DFT results

Compound & Space group & Case & Method & Remark & Fermi contact hyperfine coupling of ³⁹K [MHz] & Anisotropic ³⁹K hyperfine constant b (A∥ = a + 2b) [MHz] \\
\hline
wurtzite AlN & P6$_3$mc, #186 & K$_{Al}$, charge +1, spin 3/2, about C3v symmetry, nucleus: K with 5 N at 2.33 to 2.92 Å, part of the defect, 2.33 Å from the atom with the most spin & PBEsol on HSE06 geometries & a state with opposed spins is lower; the ground state is unsure; the isotropic part lacks core polarization & 3.16 & -1.07 \\